- amorphous In-Ga oxide (In:Ga = 2:1), Ga atom (bonded to 5 O; 3.46 Å from the defect) at an O vacancy holding one H (charge -1; as H on metal; the missing O was bonded to 2 In and 2 Ga; nearest metals In at 1.9 Å, Ga at 1.9 Å, Ga at 2.1 Å, In at 2.6 Å and Ga at 3.5 Å): HSE06 on r2SCAN geometries (remark: such values missed their lab check; a learned potential made the glass; metals trap two of the electrons, and in HSE06 such forms are almost never as stable as charge +1) ⁷¹Ga quadrupole coupling constant (C_Q) -20.9 MHz
- amorphous gallium zinc oxide with an atomic Ga:Zn ratio of 1:1, Ga atom (bonded to 5 O at 1.87 to 2.32 Å), defect-free, quenched sample 5: r2SCAN with semicore states (remark: such values missed their lab check; a learned potential made the glass) ⁷¹Ga quadrupole coupling constant (C_Q) 13.5 MHz
- amorphous gallium zinc oxide with an atomic Ga:Zn ratio of 5:1, Ga atom (with a share of the trapped electrons; neighbours O at 1.86, 1.88 and 1.98 Å; nearest metal Ga at 2.38 Å; 1.7 Å from the defect) at an O vacancy with one H 3.9 Å away (charge -1; as H on metal; the missing O was bonded to 2 Ga and 2 Zn; the metals nearest to the vacant site are Ga at 1.4 Å, Ga at 1.7 Å, Ga at 2.1 Å, Ga at 3.0 Å and Ga at 3.6 Å): HSE06 on r2SCAN geometries (remark: such values missed their lab check; a learned potential made the glass; metals trap two of the electrons) ⁷¹Ga quadrupole coupling constant (C_Q) -29.7 MHz, quadrupolar asymmetry parameter η<sub>Q</sub> 0.72
- amorphous gallium zinc oxide with an atomic Ga:Zn ratio of 2:1, Ga atom (bonded to 4 O; 2.52 Å from the defect) at an O vacancy (charge 0; the missing O was bonded to 2 Ga and 1 Zn; nearest metals Ga at 1.6 Å, Zn at 1.8 Å, Ga at 2.3 Å, Ga at 2.5 Å and Zn at 3.4 Å): DFT-r2SCAN (remark: such values missed their lab check; a learned potential made the glass) ⁷¹Ga quadrupole coupling constant (C_Q) 14.2 MHz, quadrupolar asymmetry parameter η<sub>Q</sub> 0.86
- amorphous indium gallium oxide with an atomic In:Ga ratio of 1:5, Ga atom (bonded to 5 O; 3.30 Å from the defect) at an O vacancy (charge +2; the missing O was bonded to 3 Ga; nearest metals Ga at 1.8 Å, Ga at 1.9 Å, Ga at 3.3 Å, Ga at 3.5 Å and Ga at 3.6 Å): DFT-r2SCAN (remark: such values missed their lab check; a learned potential made the glass; includes a lasting rearrangement of the glass; the sign means little, as η is near 1) ⁷¹Ga quadrupole coupling constant (C_Q) 12.0 MHz, quadrupolar asymmetry parameter η<sub>Q</sub> 0.90
- amorphous InGaZnO<sub>4</sub> cooled from the melt at 3 K/ps, Ga atom (bonded to 5 O; to 6 O without the defect; 2.33 Å from the defect) at an O vacancy with one H 2.1 Å away (charge -1; as H on metal; the missing O was bonded to 2 In, 1 Ga and 1 Zn; the metals nearest to the vacant site are In at 1.3 Å, In at 2.1 Å, Ga at 2.3 Å, Zn at 2.7 Å and Ga at 3.4 Å): HSE06 on r2SCAN geometries (remark: such values missed their lab check; a learned potential made the glass; metals trap two of the electrons, and in HSE06 such forms are almost never as stable as charge +1) ⁷¹Ga quadrupole coupling constant (C_Q) -11.5 MHz
- amorphous In-Ga-Zn oxide (In:Ga:Zn = 4:2:3), Ga atom (bonded to 4 O; 3.39 Å from the defect) at interstitial H (charge -1; as a hydroxyl; nearest metals Zn at 2.4 Å, In at 2.7 Å, In at 2.8 Å, In at 2.8 Å and Ga at 3.4 Å): LAK on r2SCAN geometries (remark: such values missed their lab check; a learned potential made the glass; it may ionize in a larger cell; metals trap two of the electrons, and in HSE06 such forms are almost never as stable as charge +1; includes a lasting rearrangement of the glass) ⁷¹Ga quadrupole coupling constant (C_Q) -14.1 MHz
- amorphous indium gallium oxide with an atomic In:Ga ratio of 1:1, Ga atom (neighbours O at 1.81, 1.83, 1.84 and 1.89 Å; nearest metal In at 2.97 Å; 2.3 Å from the defect) at an O vacancy (charge +2; the missing O was bonded to 1 In and 2 Ga; nearest metals Ga at 2.2 Å, Ga at 2.3 Å, In at 2.5 Å, Ga at 2.8 Å and Ga at 3.6 Å): LAK on r2SCAN geometries (remark: such values missed their lab check; a learned potential made the glass) ⁷¹Ga quadrupole coupling constant (C_Q) -20.9 MHz, quadrupolar asymmetry parameter η<sub>Q</sub> 0.80
- Ga<sub>2</sub>O<sub>3</sub> in the amorphous state, Ga atom (bonded to 5 O at 1.85 to 2.00 Å), defect-free, quenched sample 5: LAK on r2SCAN geometries (remark: such values missed their lab check; a learned potential made the glass) ⁷¹Ga quadrupole coupling constant (C_Q) -27.1 MHz
- amorphous gallium zinc oxide with an atomic Ga:Zn ratio of 1:5, Ga atom (bonded to 4 O; 3.45 Å from the defect) at an O vacancy (charge 0; the missing O was bonded to 2 Ga and 1 Zn; nearest metals Ga at 1.3 Å, Ga at 1.5 Å, Zn at 2.6 Å, Zn at 3.1 Å and Zn at 3.1 Å): LAK on r2SCAN geometries (remark: such values missed their lab check; a learned potential made the glass; the sign means little, as η is near 1) ⁷¹Ga quadrupole coupling constant (C_Q) -13.9 MHz
- amorphous In-Ga-Zn oxide (In:Ga:Zn = 1:3:6), Ga atom (bonded to 4 O; 3.72 Å from the defect) at an O vacancy with one H 2.9 Å away (charge -1; as H on metal; the missing O was bonded to 1 Ga and 3 Zn; the metals nearest to the vacant site are Zn at 1.7 Å, Ga at 1.7 Å, Zn at 1.7 Å, Zn at 2.6 Å and Zn at 2.9 Å): LAK on r2SCAN geometries (remark: such values missed their lab check; a learned potential made the glass; metals trap two of the electrons, and in HSE06 such forms are almost never as stable as charge +1) ⁷¹Ga quadrupole coupling constant (C_Q) 16.4 MHz
- amorphous In-Ga-Zn-O (In:Ga:Zn = 1:2:1), Ga atom (bonded to 4 O; 3.05 Å from the defect) at an O vacancy holding one H (charge +1; as H on metal; the missing O was bonded to 1 In and 2 Ga; nearest metals Ga at 1.8 Å, In at 2.3 Å, Zn at 2.8 Å, Zn at 2.8 Å and Zn at 3.1 Å): HSE06 on r2SCAN geometries (remark: such values missed their lab check; a learned potential made the glass) ⁷¹Ga quadrupole coupling constant (C_Q) 8.4 MHz
- amorphous In-Ga-Zn-O (In:Ga:Zn = 3:2:1), Ga atom (bonded to 4 O; to 5 O without the defect; 2.57 Å from the defect) at an O vacancy (charge 0; the missing O was bonded to 1 In and 2 Ga; nearest metals In at 1.7 Å, Ga at 1.8 Å, Ga at 2.6 Å, Ga at 3.1 Å and In at 3.8 Å): LAK on r2SCAN geometries (remark: such values missed their lab check; a learned potential made the glass) ⁷¹Ga quadrupole coupling constant (C_Q) 28.8 MHz
- amorphous Ga-Zn oxide (Ga:Zn = 1:2), Ga atom (bonded to 6 O; 3.75 Å from the defect) at an O vacancy holding two H (charge +2; as one H on metal and a hydroxyl; the missing O was bonded to 2 Ga and 1 Zn; nearest metals Ga at 1.9 Å, Ga at 1.9 Å, Ga at 2.9 Å, Zn at 3.0 Å and Zn at 3.3 Å): HSE06 on r2SCAN geometries (remark: such values missed their lab check; a learned potential made the glass) ⁷¹Ga quadrupole coupling constant (C_Q) -28.1 MHz
- amorphous In-Ga-Zn-O (In:Ga:Zn = 1:4:1), Ga atom (bonded to 5 O; to 6 O without the defect; 2.38 Å from the defect) at an O vacancy (charge +2; the missing O was bonded to 3 Ga; nearest metals Ga at 2.4 Å, Ga at 2.8 Å, Ga at 2.9 Å, Ga at 3.2 Å and Ga at 3.3 Å): HSE06 on r2SCAN geometries (remark: such values missed their lab check; a learned potential made the glass; includes a lasting rearrangement of the glass; the sign means little, as η is near 1) ⁷¹Ga quadrupole coupling constant (C_Q) 21.7 MHz
- amorphous In-Ga-Zn-O (In:Ga:Zn = 5:1:3), Ga atom (neighbours O at 1.81, 1.82 and 1.85 Å; H at 1.65 Å; nearest metal Zn at 3.07 Å; 1.65 Å from the defect) at an O vacancy holding one H (charge +1; as H on metal; the missing O was bonded to 1 In, 1 Ga and 1 Zn; nearest metals Ga at 1.7 Å, Zn at 1.8 Å, In at 2.3 Å, Zn at 3.4 Å and In at 3.5 Å): DFT-r2SCAN (remark: such values missed their lab check; a learned potential made the glass) ⁷¹Ga quadrupole coupling constant (C_Q) 14.6 MHz, quadrupolar asymmetry parameter η<sub>Q</sub> 0.85
- amorphous In-Ga-Zn-O (In:Ga:Zn = 2:3:1), Ga atom (bonded to 4 O; 3.99 Å from the defect) at interstitial H (charge +1; as a hydroxyl; nearest metals Zn at 2.3 Å, Zn at 2.4 Å, Ga at 2.4 Å, Ga at 2.5 Å and In at 3.0 Å): HSE06 on r2SCAN geometries (remark: such values missed their lab check; a learned potential made the glass) ⁷¹Ga quadrupole coupling constant (C_Q) -12.4 MHz
- amorphous In-Ga-Zn-O (In:Ga:Zn = 10:1:1), Ga atom (neighbours O at 1.85, 1.86, 2.06 and 2.11 Å; H at 1.62 Å; nearest metal In at 3.07 Å; 1.62 Å from the defect) at an O vacancy holding two H (charge 0; as two H on metals; the missing O was bonded to 3 In and 1 Ga; nearest metals Ga at 1.8 Å, In at 2.3 Å, In at 2.4 Å, In at 2.5 Å and In at 3.6 Å): HSE06 on r2SCAN geometries (remark: such values missed their lab check; a learned potential made the glass; includes a lasting rearrangement of the glass) ⁷¹Ga quadrupole coupling constant (C_Q) 18.3 MHz, quadrupolar asymmetry parameter η<sub>Q</sub> 0.32
- amorphous In-Ga-Zn-O (In:Ga:Zn = 3:1:2), Ga atom (bonded to 4 O; 3.74 Å from the defect) at an O vacancy holding two H (charge 0; as two H on metals; the missing O was bonded to 2 In, 1 Ga and 1 Zn; nearest metals In at 2.0 Å, In at 2.2 Å, Ga at 2.3 Å, Zn at 2.8 Å and Ga at 3.3 Å): DFT-r2SCAN (remark: such values missed their lab check; a learned potential made the glass; includes a lasting rearrangement of the glass) ⁷¹Ga quadrupole coupling constant (C_Q) -10.0 MHz, quadrupolar asymmetry parameter η<sub>Q</sub> 0.59
- amorphous indium gallium oxide with an atomic In:Ga ratio of 1:2, Ga atom (bonded to 5 O at 1.85 to 2.04 Å), defect-free, quenched sample 7: r2SCAN with semicore states (remark: such values missed their lab check; a learned potential made the glass) ⁷¹Ga quadrupole coupling constant (C_Q) -11.7 MHz
- amorphous In-Ga-Zn oxide (In:Ga:Zn = 1:3:2), Ga atom (bonded to 4 O; 1.93 Å from the defect) at an O vacancy (charge +2; the missing O was bonded to 2 Ga and 1 Zn; nearest metals Ga at 1.9 Å, Zn at 2.1 Å, Ga at 2.6 Å, Ga at 3.2 Å and Zn at 3.3 Å): HSE06 on r2SCAN geometries (remark: such values missed their lab check; a learned potential made the glass) ⁷¹Ga quadrupole coupling constant (C_Q) 32.7 MHz
- amorphous In-Ga-Zn oxide (In:Ga:Zn = 1:1:2), Ga atom (bonded to 4 O; 3.59 Å from the defect) at interstitial H (charge -1; as H on metal; nearest metals Ga at 1.6 Å, In at 2.2 Å, Zn at 2.6 Å, Zn at 2.7 Å and Ga at 3.6 Å): LAK on r2SCAN geometries (remark: such values missed their lab check; a learned potential made the glass; usually not the lowest form at this charge; includes a lasting rearrangement of the glass) ⁷¹Ga quadrupole coupling constant (C_Q) -10.6 MHz